DFT results

Gd4Bi2O9 in I4/m by DFT-r2SCAN (remark: the magnetic order is undecided) => net spin moment 0.00 μB per atom
MgNiP in Pnma by DFT-r2SCAN => net spin moment 0.00 μB per atom
Cu5PdSe4 in P-4 by DFT-r2SCAN => net spin moment 0.00 μB per atom
Na2BiSbSe4 in Imma by r²SCAN+rVV10 => net spin moment 0.00 μB per atom
Ba6Mg20In3 in Imm2 by DFT-r2SCAN => net spin moment 0.03 μB per atom
LiYb6Cu22 in Fm-3m by DFT-r2SCAN => net spin moment 0.00 μB per atom
GaCrO3 in R-3 by DFT-HSE06 => net spin moment 0.00 μB per atom
TlGaO2(OH)2 in Pnma by HSE06+D3 => net spin moment 0.00 μB per atom
Cs2ZnTe2 in P-4m2 by r²SCAN+rVV10 => net spin moment 0.00 μB per atom
Sr3InN3 in P63/m by r²SCANh => net spin moment 0.00 μB per atom
Ni3Ta7O19 in P63/m by DFT-r2SCAN (remark: the magnetic order is undecided) => net spin moment 0.10 μB per atom
ScGeAsO6 in P312 by r²SCAN+rVV10 => net spin moment 0.00 μB per atom